{"compound": "KSeO₂F", "space_group": "P2₁/m, No. 11", "system": "-0.8% [100] uniaxial strain", "method": "HSE06", "V/N [Å^3/atom]": 19}
{"compound": "Cu₇Al", "space_group": "Fm-3m, No. 225", "method": "vdW-DF3-opt1", "heat of formation [eV/atom]": -0.1}
{"compound": "Ca₂SeH₂", "space_group": "P-3m1, No. 164", "method": "MACE-MPA-0 (machine-learned potential)", "VRH shear modulus G [GPa]": 31.52, "modulus of elasticity (Hill average) [GPa]": 76.83, "elastic constant C11 [GPa]": 78.77, "elastic constant C12 [GPa]": 21.12, "elastic constant C13 [GPa]": 30.83, "elastic constant C33 [GPa]": 89.55}
{"compound": "CrB-type YGe", "space_group": "Cmcm", "system": "-3.6% uniaxial strain along [100], other dimensions held", "method": "optB88-vdW", "lowest ω_opt(Γ) (< 0 if imaginary) [cm^-1]": 94.72}
{"compound": "Y₂ZnSb", "space_group": "Amm2, No. 38", "method": "PET-OMAD-S (machine-learned potential)", "remark": "without LO-TO splitting", "highest optical phonon frequency at Γ [cm^-1]": 178}
{"compound": "alpha-Ga2O3", "space_group": "R-3c", "method": "HSE06", "heat of formation [eV/atom]": -1.9, "experiment": "Ga2O3 (C2/m): formation enthalpy -259.9 kcal/mol (298 K)"}
{"compound": "MnFe₂Co₃", "space_group": "P4/mmm, No. 123", "method": "HSE03", "electronic DOS in a window of about ±0.2 eV centered on the Fermi energy [states/eV per atom]": 0.286, "spin polarization around the Fermi energy [%]": -27.28, "maximum spin magnetic moment on a single atom [Bohr magnetons]": 3.672}
{"compound": "Cs₂SICl₃Br₂", "space_group": "Fmm2, No. 42", "method": "PBEsol", "remark": "without LO-TO splitting", "highest optical phonon frequency at Γ [cm^-1]": 321}